the reaction (CH3)3CNH2* → (CH3)3CNH* + H* on Mo(110) precovered with 10.7 O per nm², 1.12 nm² cell; RPBE//rev-vdW-DF2 (remark: the layer has a lower arrangement that the search missed; the barrier may be too high, as the path starts above the reactants' lowest state; the layer rearranges into a higher form than its reference, and a lower one may exist; any barrier to entering the layer is left out); E_TS − E(gas-phase reactant): 1.39 eV
surface reaction Ru(dmpd)2* -> Ru(CH3C(CH)CHC(CH2)CH3)(dmpd)* + H* over the (10-15) facet of Ru precovered with 5.9 NH per nm², 1.69 nm² cell, dmpd: 2,4-dimethylpentadienyl; RPBE//rev-vdW-DF2 (remark: the layer rearranges into a higher form than its reference, and a lower one may exist; the search may have missed a lower arrangement of the layer); E_TS − E(gas-phase reactant): 2.16 eV